First-principles data

At the r2SCAN+rVV10 level, TiBr₄/β-Si₃N₄(0001) with 6.0 NH₂ and 6.0 NH per nm² (coverage 0.67 × 10¹⁴ cm⁻², molecular state) shows a deformation energy of the surface of 0.70 eV, a deformation energy of the adsorbate of 1.74 eV, an interaction energy of the deformed adsorbate and surface of -3.32 eV, a nonlocal dispersion term of the adsorption energy of -0.48 eV, a zero-point energy change on adsorption of 0.01 eV and a highest harmonic wavenumber of the adsorbate of 356 cm-1.

At the r2SCAN+rVV10 level, ClF3 adsorbed on Ge(100)-(2×1), with one H on each dimer atom (coverage 0.78 per nm², intact) (remark: at best metastable, as a reacted form is lower in r2SCAN+rVV10) shows a deformation energy of the surface of 0.19 eV, a deformation energy of the adsorbate of 0.42 eV, an interaction energy of the deformed adsorbate and surface of -1.16 eV, a nonlocal dispersion term of the adsorption energy of -0.19 eV, a zero-point energy change on adsorption of -0.01 eV and a highest harmonic wavenumber of the adsorbate of 610 cm-1.

At the r2SCAN+rVV10 level, ZrCp(NMe2)3 adsorbed on α-cristobalite SiO2(101) with 4.9 Si-CH3 per nm² (coverage 0.61 × 10¹⁴ cm⁻², molecular state) shows a deformation energy of the surface of 0.04 eV, a deformation energy of the adsorbate of 0.01 eV, an interaction energy of the deformed adsorbate and surface of -0.66 eV and a nonlocal dispersion term of the adsorption energy of -0.50 eV.

According to r2SCAN+rVV10, OH adsorbed on Si0.5Ge0.5(100), with OH on each dimer's Si and H on its Ge, on alternate sides of the row (coverage 0.82 per nm², intact) (remark: one random arrangement of the alloy; a bond of the surface opens) has a deformation energy of the surface of 2.64 eV, a deformation energy of the adsorbate of 0.01 eV, an interaction energy of the deformed adsorbate and surface of -5.79 eV, a nonlocal dispersion term of the adsorption energy of -0.11 eV, a zero-point energy change on adsorption of 0.14 eV and a highest harmonic wavenumber of the adsorbate of 3813 cm-1.

At the r2SCAN+rVV10 level, cyclohexene adsorbed on bare Cu(111) (coverage 1.14 per nm², intact) shows a deformation energy of the surface of 0.08 eV, a deformation energy of the adsorbate of 0.07 eV, an interaction energy of the deformed adsorbate and surface of -0.95 eV and a nonlocal dispersion term of the adsorption energy of -0.50 eV.

According to r2SCAN+rVV10, CH2F2 adsorbed on bare Ru(0001) (coverage 0.99 per nm², intact) has a deformation energy of the surface of 0.01 eV, a deformation energy of the adsorbate of 0.01 eV, an interaction energy of the deformed adsorbate and surface of -0.38 eV, a nonlocal dispersion term of the adsorption energy of -0.23 eV, a zero-point energy change on adsorption of 0.02 eV and a highest harmonic wavenumber of the adsorbate of 3121 cm-1.

At the r2SCAN+rVV10 level, AlCl3 adsorbed on bare Au(111) (coverage 0.86 per nm², intact) (remark: the real surface's reconstruction is left out) shows a deformation energy of the surface of 0.02 eV, a deformation energy of the adsorbate of 0.58 eV, an interaction energy of the deformed adsorbate and surface of -1.90 eV, a nonlocal dispersion term of the adsorption energy of -0.49 eV, a zero-point energy change on adsorption of 0.00 eV and a highest harmonic wavenumber of the adsorbate of 506 cm-1.

According to r2SCAN+rVV10, Al(NMe2)3 adsorbed on Si(100)-(2×1), with one H on each dimer atom (coverage 0.85 × 10¹⁴ cm⁻², molecular state) (remark: at best metastable, as a reacted form is lower in r2SCAN+rVV10) has a deformation energy of the surface of 0.01 eV, a deformation energy of the adsorbate of 0.05 eV, an interaction energy of the deformed adsorbate and surface of -0.67 eV and a nonlocal dispersion term of the adsorption energy of -0.48 eV.

At the r2SCAN+rVV10 level, atomic F adsorbed on θ-TaN(0001), with a full layer of NH in the places of the next N (adsorbate surface density 1.12 × 10¹⁸ m⁻²) (remark: an idealized termination; at best metastable, as a reacted form is lower in r2SCAN+rVV10; a bond of the surface opens) shows a deformation energy of the surface of 3.01 eV, an interaction energy of the deformed adsorbate and surface of -6.51 eV, a nonlocal dispersion term of the adsorption energy of 0.02 eV, a zero-point energy change on adsorption of 0.06 eV and a highest harmonic wavenumber of the adsorbate of 546 cm-1.

At the r2SCAN+rVV10 level, (benzene)(1,3-cyclohexadiene)ruthenium adsorbed on hydroxylated α-Al2O3(0001), with 15.3 bridging OH per nm² (coverage 0.73 × 10¹⁴ cm⁻², molecular state) shows a deformation energy of the surface of 0.03 eV, a deformation energy of the adsorbate of 0.02 eV, an interaction energy of the deformed adsorbate and surface of -0.89 eV and a nonlocal dispersion term of the adsorption energy of -0.49 eV.

According to r2SCAN+rVV10, CpH adsorbed on Ir(111), with a quarter layer of O in fcc hollows (2×2) (coverage 0.98 × 10¹⁴ cm⁻², molecular state) (remark: a bond of the surface opens) has a deformation energy of the surface of 1.66 eV, a deformation energy of the adsorbate of 2.64 eV, an interaction energy of the deformed adsorbate and surface of -6.26 eV and a nonlocal dispersion term of the adsorption energy of -0.64 eV.

At the r2SCAN+rVV10 level, XeF2 adsorbed on amorphous InGaZnO4 with 6.9 OH per nm² (coverage 0.86 per nm², intact) (remark: one small patch, and a learned potential made the glass; the surface is metastable, as it has a lower form; at best metastable, as a reacted form is lower in r2SCAN+rVV10) shows a deformation energy of the surface of 0.16 eV, a deformation energy of the adsorbate of 0.01 eV, an interaction energy of the deformed adsorbate and surface of -0.91 eV, a nonlocal dispersion term of the adsorption energy of -0.25 eV, a zero-point energy change on adsorption of 0.01 eV and a highest harmonic wavenumber of the adsorbate of 511 cm-1.

According to r2SCAN+rVV10, Mo(CO)6 adsorbed on a free monolayer of WSe2 (coverage 0.66 per nm², intact) has a deformation energy of the surface of 0.00 eV, a deformation energy of the adsorbate of 0.00 eV, an interaction energy of the deformed adsorbate and surface of -0.37 eV and a nonlocal dispersion term of the adsorption energy of -0.32 eV.

At the r2SCAN+rVV10 level, SiMe3(OEt) adsorbed on TiN(111), with a full layer of O in the places of the next N, and H on one O in three (coverage 1.08 × 10¹⁴ cm⁻², molecular state) (remark: an idealized termination) shows a deformation energy of the surface of 0.04 eV, a deformation energy of the adsorbate of 0.05 eV, an interaction energy of the deformed adsorbate and surface of -1.08 eV and a nonlocal dispersion term of the adsorption energy of -0.49 eV.

According to r2SCAN+rVV10, H2O adsorbed on fluorinated MgO(111), with 13.1 bridging F per nm² (coverage 1.09 × 10¹⁴ cm⁻², molecular state) has a deformation energy of the surface of 0.02 eV, a deformation energy of the adsorbate of 0.00 eV, an interaction energy of the deformed adsorbate and surface of -0.16 eV, a nonlocal dispersion term of the adsorption energy of -0.07 eV, a zero-point energy change on adsorption of 0.04 eV and a highest harmonic wavenumber of the adsorbate of 3902 cm-1.

At the r2SCAN+rVV10 level, CF₄ adsorbed on the clean m-HfO₂(-111) surface (coverage 0.76 × 10¹⁴ cm⁻², molecular state) shows a deformation energy of the surface of 0.01 eV, a deformation energy of the adsorbate of 0.02 eV, an interaction energy of the deformed adsorbate and surface of -0.46 eV, a nonlocal dispersion term of the adsorption energy of -0.23 eV, a zero-point energy change on adsorption of 0.02 eV and a highest harmonic wavenumber of the adsorbate of 1280 cm-1.

According to r2SCAN+rVV10, CH₄ adsorbed on H-terminated 4H-SiC(0001), with one H on each top Si atom (coverage 1.02 × 10¹⁴ cm⁻², molecular state) has a deformation energy of the surface of 0.00 eV, a deformation energy of the adsorbate of 0.00 eV, an interaction energy of the deformed adsorbate and surface of -0.09 eV, a nonlocal dispersion term of the adsorption energy of -0.07 eV, a zero-point energy change on adsorption of 0.02 eV and a highest harmonic wavenumber of the adsorbate of 3146 cm-1.

At the r2SCAN+rVV10 level, SiMe3Cl adsorbed on bare CoSi2(111), ending in a Si-Co-Si trilayer (coverage 0.91 × 10¹⁴ cm⁻², molecular state) shows a deformation energy of the surface of 0.00 eV, a deformation energy of the adsorbate of 0.00 eV, an interaction energy of the deformed adsorbate and surface of -0.42 eV and a nonlocal dispersion term of the adsorption energy of -0.31 eV.

At the r2SCAN+rVV10 level, atomic O adsorbed on fluorinated bixbyite In2O3(111), with 10.1 F per nm² (adsorbate surface density 0.56 × 10¹⁸ m⁻²) (remark: one of several forms of this termination; a bond of the surface opens) shows a deformation energy of the surface of 1.08 eV, an interaction energy of the deformed adsorbate and surface of -2.85 eV, a nonlocal dispersion term of the adsorption energy of -0.10 eV, a zero-point energy change on adsorption of 0.08 eV and a highest harmonic wavenumber of the adsorbate of 893 cm-1.

According to r2SCAN+rVV10, Ti(OMe)4 adsorbed on bare NiSi(010), in the setting Pnma, whose b is the shortest axis (coverage 0.89 × 10¹⁴ cm⁻², molecular state) (remark: partly dissociated, with a bond stretched by over 18%; the thin slab distorts; the surface is metastable, as it has a lower form) has a deformation energy of the surface of 0.15 eV, a deformation energy of the adsorbate of 4.24 eV, an interaction energy of the deformed adsorbate and surface of -8.00 eV and a nonlocal dispersion term of the adsorption energy of -0.86 eV.

At the r2SCAN+rVV10 level, GaMe3 adsorbed on bare rutile TiO2(110) (coverage 0.87 per nm², intact) (remark: at best metastable, as a reacted form is lower in r2SCAN+rVV10) shows a deformation energy of the surface of 0.26 eV, a deformation energy of the adsorbate of 0.48 eV, an interaction energy of the deformed adsorbate and surface of -1.63 eV and a nonlocal dispersion term of the adsorption energy of -0.51 eV.

According to r2SCAN+rVV10, C₂H₄ adsorbed on NH₂/NH₃-terminated AlN(0001), 3 NH₂ and 1 NH₃ per 4 top Al atoms (coverage 1.00 × 10¹⁴ cm⁻², molecular state) (remark: the slab has an unscreened polarization field) has a deformation energy of the surface of 0.00 eV, a deformation energy of the adsorbate of 0.00 eV, an interaction energy of the deformed adsorbate and surface of -0.23 eV, a nonlocal dispersion term of the adsorption energy of -0.13 eV, a zero-point energy change on adsorption of 0.02 eV and a highest harmonic wavenumber of the adsorbate of 3219 cm-1.